{"compound": "RhIr2Cr", "space_group": "Ama2", "system": "Rh-site Fe (FeRh), 1 in 8", "method": "DFT (PBEsol)", "remark": "doubtful", "density of states within about 0.4 eV of the Fermi energy [states/eV per atom]": 0.866, "DOS spin polarization near E_F [%]": 16.05, "M_tot per cell [μ_B]": 2.138, "highest spin moment of any atom [μ_B]": 1.552}
{"compound": "Sc2Zr6SO", "space_group": "Fm-3m", "method": "SCAN", "density of states within about 0.4 eV of the Fermi energy [states/eV per atom]": 0.708}
{"compound": "Bi2NiZr3Hf3", "space_group": "P31m", "system": "neutral vacancy on the Hf sublattice (VHf), 27-atom cell", "method": "HSE06 hybrid DFT", "density of states within about 0.4 eV of the Fermi energy [states/eV per atom]": 0.548}
{"compound": "Al4CuPt3Ca2", "space_group": "C222", "method": "r2SCAN+rVV10", "density of states within about 0.4 eV of the Fermi energy [states/eV per atom]": 0.476}
{"compound": "Sn3La5Cl", "space_group": "P63/mcm", "system": "neutral N at an interstitial site (N_i), 36-atom cell", "method": "DFT (PBEsol)", "remark": "doubtful: the average over energy may be far from the value at the Fermi level itself, and can even change the other way", "density of states within about 0.4 eV of the Fermi energy [states/eV per atom]": 0.773}
{"compound": "ordered W0.875Mo0.125", "space_group": "R-3m", "system": "neutral N at an interstitial site (N_i), 32-atom cell", "method": "r2SCAN meta-GGA", "density of states within about 0.4 eV of the Fermi energy [states/eV per atom]": 0.495}
{"compound": "Ni3Mg", "space_group": "P-4m2", "method": "r2SCAN+rVV10", "density of states within about 0.4 eV of the Fermi energy [states/eV per atom]": 1.076}
{"compound": "W5Si3-type V5Si3", "method": "r2SCAN meta-GGA", "density of states within about 0.4 eV of the Fermi energy [states/eV per atom]": 0.703}